According to transition-state theory on r2SCAN+rVV10, a Ti monomer on Ag(100) (remark: this method missed its lab check on barriers) has a hopping rate per path in the easiest direction at 25 °C of 1800 s⁻¹, a hopping rate per path in the easiest direction at 100 °C of 140000 s⁻¹, a hopping rate per path in the easiest direction at 250 °C of 2e+07 s⁻¹ and a hopping rate per path in the easiest direction at 400 °C of 3.2e+08 s⁻¹.
At the transition-state theory on r2SCAN+rVV10 with PBEsol's prefactor level, a B monomer on W(211) (remark: this method missed its lab check on barriers; the program warned about an electronic state; the slab's magnetism may be an artefact) shows a hopping rate per path in the easiest direction at 25 °C of 0.00017 s⁻¹, a hopping rate per path in the easiest direction at 100 °C of 0.42 s⁻¹, a hopping rate per path in the easiest direction at 250 °C of 3100 s⁻¹ and a hopping rate per path in the easiest direction at 400 °C of 430000 s⁻¹.
At the transition-state theory on r2SCAN+rVV10 level, a lone Ge adatom on an octahedrally coordinated (1T) ZrS2 monolayer (remark: this method missed its lab check on barriers; may depend on the cell and k-mesh) shows a hopping rate per path in the easiest direction at 25 °C of 3200 s⁻¹, a hopping rate per path in the easiest direction at 100 °C of 210000 s⁻¹, a hopping rate per path in the easiest direction at 250 °C of 2.4e+07 s⁻¹ and a hopping rate per path in the easiest direction at 400 °C of 3.4e+08 s⁻¹.
According to transition-state theory on RPBE with r2SCAN+rVV10's prefactor, a lone Al adatom on 1.5% biaxially compressed Cu(110) (remark: not checked against measurements) has a hopping rate per path in the easiest direction at 25 °C of 5.6e+08 s⁻¹, a hopping rate per path in the easiest direction at 100 °C of 3.3e+09 s⁻¹, a hopping rate per path in the easiest direction at 250 °C of 2.5e+10 s⁻¹ and a hopping rate per path in the easiest direction at 400 °C of 7.5e+10 s⁻¹.
According to transition-state theory on PBEsol with r2SCAN+rVV10's prefactor, an In monomer on Al(100) (remark: the same calculation in r2SCAN+rVV10 missed its lab check on barriers) has a hopping rate per path in the easiest direction at 25 °C of 1.3e+07 s⁻¹, a hopping rate per path in the easiest direction at 100 °C of 1.4e+08 s⁻¹, a hopping rate per path in the easiest direction at 250 °C of 2.2e+09 s⁻¹ and a hopping rate per path in the easiest direction at 400 °C of 9.7e+09 s⁻¹.
At the transition-state theory on rev-vdW-DF2 with r2SCAN+rVV10's prefactor level, a single Pt adatom on the bare wurtzite ZnO(10-10) surface (remark: the same calculation in r2SCAN+rVV10 missed its lab check on barriers; the adatom is metastable, as it's lower once it enters or rearranges the surface) shows a hopping rate per path in the easiest direction at 25 °C of 45000 s⁻¹, a hopping rate per path in the easiest direction at 100 °C of 1.3e+06 s⁻¹, a hopping rate per path in the easiest direction at 250 °C of 6.2e+07 s⁻¹ and a hopping rate per path in the easiest direction at 400 °C of 5.3e+08 s⁻¹.
At the transition-state theory on r2SCAN+rVV10 with PBEsol's prefactor level, an Al monomer on Rh(111) (remark: this method missed its lab check on barriers; the slab's magnetism may be an artefact) shows a hopping rate per path in the easiest direction at 25 °C of 1.1e+09 s⁻¹, a hopping rate per path in the easiest direction at 100 °C of 5.7e+09 s⁻¹, a hopping rate per path in the easiest direction at 250 °C of 3.7e+10 s⁻¹ and a hopping rate per path in the easiest direction at 400 °C of 1.1e+11 s⁻¹.
According to transition-state theory on PBEsol, one indium atom adsorbed on the bare (0001) face of β-phase Si3N4 (remark: the same calculation in r2SCAN+rVV10 missed its lab check on barriers; the adatom is metastable, as it's lower once it enters or rearranges the surface; the surface is metastable, as it has a lower form; the prefactor is assumed, and may be tenfold off) has a hopping rate per path in the easiest direction at 25 °C of 380000 s⁻¹, a hopping rate per path in the easiest direction at 100 °C of 1.3e+07 s⁻¹, a hopping rate per path in the easiest direction at 250 °C of 8.4e+08 s⁻¹ and a hopping rate per path in the easiest direction at 400 °C of 8.9e+09 s⁻¹.
At the transition-state theory on RPBE with PBEsol's prefactor level, a F monomer on Mo(100) (remark: the same calculation in r2SCAN+rVV10 missed its lab check on barriers; the search for paths was incomplete; only a scale, as the barrier is under 3 kT) shows a hopping rate per path in the easiest direction at 25 °C of 8.3e+11 s⁻¹, a hopping rate per path in the easiest direction at 100 °C of 1.3e+12 s⁻¹, a hopping rate per path in the easiest direction at 250 °C of 2.1e+12 s⁻¹ and a hopping rate per path in the easiest direction at 400 °C of 2.7e+12 s⁻¹.
At the transition-state theory on RPBE with r2SCAN+rVV10's prefactor level, a Bi monomer on Zn(0001) (remark: the same calculation in r2SCAN+rVV10 missed its lab check on barriers) shows a hopping rate per path in the easiest direction at 25 °C of 2.3e+10 s⁻¹ and a hopping rate per path in the easiest direction at 100 °C of 5.3e+10 s⁻¹.
At the transition-state theory on PBEsol with r2SCAN+rVV10's prefactor level, a single Pd adatom on Mg(0001) (remark: the same calculation in r2SCAN+rVV10 missed its lab check on barriers) shows a hopping rate per path in the easiest direction at 25 °C of 2.3e+10 s⁻¹ and a hopping rate per path in the easiest direction at 100 °C of 5.6e+10 s⁻¹.
At the transition-state theory on r2SCAN+rVV10 level, one adsorbed Co atom on the bare (100) surface of TaC (remark: this method missed its lab check on barriers; functionals disagree on its spin) shows a hopping rate per path in the easiest direction at 25 °C of 6.2e+08 s⁻¹, a hopping rate per path in the easiest direction at 100 °C of 2.7e+09 s⁻¹, a hopping rate per path in the easiest direction at 250 °C of 1.4e+10 s⁻¹ and a hopping rate per path in the easiest direction at 400 °C of 3.6e+10 s⁻¹.
According to transition-state theory on r2SCAN+rVV10, a single Sn adatom on 4H-SiC(0001), with one H on each top Si atom (remark: this method missed its lab check on barriers; only a scale, as the barrier is under 3 kT) has a hopping rate per path in the easiest direction at 400 °C of 3.9e+10 s⁻¹.
According to transition-state theory on r2SCAN+rVV10, a single H adatom on monolayer MoSe2 (remark: this method missed its lab check on barriers; it may desorb before it hops) has a hopping rate per path in the easiest direction at 25 °C of 1.5e-05 s⁻¹, a hopping rate per path in the easiest direction at 100 °C of 0.064 s⁻¹, a hopping rate per path in the easiest direction at 250 °C of 940 s⁻¹ and a hopping rate per path in the easiest direction at 400 °C of 200000 s⁻¹.
At the transition-state theory on PBEsol level, a Ta monomer on Au(111) (remark: the same calculation in r2SCAN+rVV10 missed its lab check on barriers; the adatom is metastable, as it's lower once it enters or rearranges the surface; the prefactor is assumed, and may be tenfold off) shows a hopping rate per path in the easiest direction at 25 °C of 1.4e+11 s⁻¹ and a hopping rate per path in the easiest direction at 100 °C of 3.8e+11 s⁻¹.
According to transition-state theory on PBEsol with r2SCAN+rVV10's prefactor, a single Pb adatom on Ir(100) (remark: the same calculation in r2SCAN+rVV10 missed its lab check on barriers) has a hopping rate per path in the easiest direction at 25 °C of 460 s⁻¹, a hopping rate per path in the easiest direction at 100 °C of 38000 s⁻¹, a hopping rate per path in the easiest direction at 250 °C of 5.6e+06 s⁻¹ and a hopping rate per path in the easiest direction at 400 °C of 9.1e+07 s⁻¹.
According to transition-state theory on r2SCAN+rVV10 with RPBE's prefactor, a Ti monomer on Ni(100) (remark: this method missed its lab check on barriers) has a hopping rate per path in the easiest direction at 25 °C of 3800 s⁻¹, a hopping rate per path in the easiest direction at 100 °C of 230000 s⁻¹, a hopping rate per path in the easiest direction at 250 °C of 2.5e+07 s⁻¹ and a hopping rate per path in the easiest direction at 400 °C of 3.4e+08 s⁻¹.
According to transition-state theory on PBEsol with r2SCAN+rVV10's prefactor, a single Co adatom on Ta(110) with Zr in a quarter of its top layer (remark: not checked against measurements; functionals disagree on its spin; the added element's arrangement is assumed) has a hopping rate per path in the easiest direction at 25 °C of 1.9e-06 s⁻¹, a hopping rate per path in the easiest direction at 100 °C of 0.0093 s⁻¹, a hopping rate per path in the easiest direction at 250 °C of 150 s⁻¹ and a hopping rate per path in the easiest direction at 400 °C of 32000 s⁻¹.
According to transition-state theory on rev-vdW-DF2 with r2SCAN+rVV10's prefactor, a single Ti adatom on bare WC(0001), ending in W (remark: the same calculation in r2SCAN+rVV10 missed its lab check on barriers) has a hopping rate per path in the easiest direction at 25 °C of 1.9e+10 s⁻¹ and a hopping rate per path in the easiest direction at 100 °C of 5.1e+10 s⁻¹.
At the transition-state theory on r2SCAN+rVV10 with RPBE's prefactor level, a Ga monomer on Fe(100) (remark: this method missed its lab check on barriers) shows a hopping rate per path in the easiest direction at 25 °C of 0.0012 s⁻¹, a hopping rate per path in the easiest direction at 100 °C of 1.6 s⁻¹, a hopping rate per path in the easiest direction at 250 °C of 5900 s⁻¹ and a hopping rate per path in the easiest direction at 400 °C of 560000 s⁻¹.
At the transition-state theory on HSE06//r2SCAN+rVV10 with r2SCAN+rVV10's prefactor level, the Al monomer on monolayer WSe2 (remark: the same calculation in r2SCAN+rVV10 missed its lab check on barriers; the program warned about an electronic state; only a scale, as the barrier is under 3 kT) shows a hopping rate per path in the easiest direction at 250 °C of 2e+11 s⁻¹ and a hopping rate per path in the easiest direction at 400 °C of 3.9e+11 s⁻¹.
At the transition-state theory on RPBE with rev-vdW-DF2's prefactor level, a single V adatom on bare θ-TaN(0001), ending in Ta (remark: the same calculation in r2SCAN+rVV10 missed its lab check on barriers) shows a hopping rate per path in the easiest direction at 25 °C of 1.6e+10 s⁻¹ and a hopping rate per path in the easiest direction at 100 °C of 4.3e+10 s⁻¹.
At the transition-state theory on r2SCAN+rVV10 level, a single Ag adatom on hydroxylated α-Al2O3(0001), with 15.3 bridging OH per nm² (remark: this method missed its lab check on barriers) shows a hopping rate per path in the easiest direction at 25 °C of 5.1e+08 s⁻¹, a hopping rate per path in the easiest direction at 100 °C of 2.2e+09 s⁻¹, a hopping rate per path in the easiest direction at 250 °C of 1.1e+10 s⁻¹ and a hopping rate per path in the easiest direction at 400 °C of 2.8e+10 s⁻¹.
At the transition-state theory on r2SCAN+rVV10 level, an O monomer on Nb(100) (remark: this method missed its lab check on barriers) shows a hopping rate per path in the easiest direction at 25 °C of 29 s⁻¹, a hopping rate per path in the easiest direction at 100 °C of 5500 s⁻¹, a hopping rate per path in the easiest direction at 250 °C of 2.1e+06 s⁻¹ and a hopping rate per path in the easiest direction at 400 °C of 5.7e+07 s⁻¹.